Computed values

r²SCAN with independent particles and G0W0's gap, at long wavelengths predicts that KTaMoO6 [Cmm2, No. 35] (gap: G0W0, wavelength: 285, thickness: 500) has an index of refraction n(λ → ∞) at the independent-particle level of 2.22 and a long-wavelength birefringence in the independent-particle approximation of 0.055.

PBEsol with independent particles and HSE06's gap, at long wavelengths predicts that LuAgMgS3 [R3m] (gap: HSE06, wavelength: 589, thickness: 500) has an index of refraction n(λ → ∞) at the independent-particle level of 2.57 and a long-wavelength birefringence in the independent-particle approximation of 0.071.

r²SCAN+rVV10 with independent particles and r²SCAN+rVV10's gap, at long wavelengths predicts that KScTe2 [R-3m, No. 166] (gap: own, wavelength: 589, thickness: 500) has an index of refraction n(λ → ∞) at the independent-particle level of 2.80 and a long-wavelength birefringence in the independent-particle approximation of 0.323.

r²SCAN with independent particles and r²SCAN's gap, at long wavelengths gives KTaN2 [I-42d, No. 122] (gap: own, wavelength: 589, thickness: 500) an index of refraction n(λ → ∞) at the independent-particle level of 2.32 and a long-wavelength birefringence in the independent-particle approximation of 0.024.